formula & space group & functional & calculated E$_{gap}$ [eV] \\
\hline
Mg$_2$Ti$_3$O$_8$ & P6$_3$mc & HSE06 & 4.40 \\
Mg$_2$PtGa & P6$_3$/mmc & r2SCAN & 0.00 \\
Cs$_2$NaGdH$_4$F$_2$ & I4/mmm & r2SCAN+rVV10 & 2.69 \\
Hf3W5Se10Cl6F6 & Amm2 & HSE06 & 1.25 \\